DFT (r2SCAN) gives TiSnPtSe$_6$ (space group P312) (remark: doubtful: it includes the strain energy of another functional's geometry) a formation energy referenced to the P-31m phases of Sn$_2$PtSe$_6$ and Ti$_2$PtSe$_6$ of 51.53 meV atom⁻¹.